When a 2D sheet of Sn$_{3}$ZnO$_{4}$ in I4mm (1 ML) is calculated with LDA (remark: doubtful), the electron affinity is 2.95 eV.
When the bcc Mo (110) surface (4.4 Å thick film) is calculated with PET-OMat-S (machine-learned potential), the surface energy γ is 2.65 J/m². Experimentally, Mo (bcc, Im-3m) has a mean surface energy of 2.2 J/m².
We ran r²SCAN on the neutral hafnium vacancy (VHf) (next to 5 S and 1 Se) in a sheet of ordered HfS$_{1.5}$Se$_{0.5}$ (36 atoms per supercell, pure elements as reference) and found that its formation enthalpy is 7.48 eV.
When the neutral silicon vacancy (VSi) (site 3 of 3) in Si$_{6}$C$_{5}$Ge in P31m (36 atoms per supercell, pure elements as reference) is calculated with PBEsol (remark: doubtful: it includes the strain energy of another functional's geometry), the formation enthalpy is 2.69 eV.
When the BaGa$_{2}$As$_{2}$ (010) surface in P2$_{1}$/c (10.1 Å thick film) is calculated with PBE, the VBM depth below vacuum is 4.02 eV.
When Cd substituting for Ga (site 3 of 3) in InGaN2 in P3m1 (1 in 9) is calculated with PBE (remark: doubtful), the M$_{tot}$ per cell is 0.319 μ_B and the largest on-site spin moment is 0.032 μ_B.
We ran vdW-DF-cx on VMo$_{3}$Te$_{5}$S$_{3}$ in Pm (remark: doubtful: it includes the strain energy of another functional's geometry) and found that its enthalpy of mixing ΔH$_{mix}$ from the Pm end members VMo$_{3}$Te$_{8}$ and VMo$_{3}$S$_{8}$ is 13.16 meV per atom.
We ran PBE on the (110) surface of SiGeO4 in I41md (8.6 Å film) and found that its electron affinity is 5.66 eV.